Simulation summary

Task: estimate the r2SCAN+D3(BJ) result for a Gd-on-Bi substitution in paraguanajuatite (bismuth(III) selenide) (1 in 14).
Answer: ΔE_sub -4.13 eV

Q: What does hybrid DFT (HSE06) give for a Zr-on-Sr substitution in SrNiSn3 (I4mm) (1 in 5)?
A: The ΔE_sub is 2.14 eV.

Q: What does r2SCAN+rVV10+SOC give for a Sn-on-Bi substitution in Cs2InBiI6 (R-3) (1 in 4) (remark: doubtful: it includes the strain energy of another functional's geometry)?
A: The ΔE_sub is -0.62 eV.

Q: What does DFT (PBEsol) give for an In-on-Nb substitution in L12 NbRu3 (1 in 8) (remark: doubtful)?
A: The ΔE_sub is 2.06 eV.